Calculated properties

crystal & space group & system & functional & remark & result \\
\hline
GaAl$_3$(100) surface & P2$_1$/m & film thickness 19.9 Å & DFT (r2SCAN) & - & work function 4.34 eV \\
NbW$_2$Mo(010) surface & Imm2 & film thickness 9.1 Å & DFT-PBE & - & density of states within about 0.2 eV of the Fermi energy 0.714 states/eV per atom \\
NiCuO4 & Imma & - & CHGNet 0.3.0 (machine-learned potential) & without LO-TO splitting & top zone-centre optical mode 558 cm⁻¹ \\
LaB$_4$C$_2$ & Amm2 & neutral B vacancy (8-fold site), relative to the pure elements, supercell of 28 atoms & vdW-DF-C09 & doubtful: it includes the strain energy of another functional's geometry & energy of formation 0.49 eV \\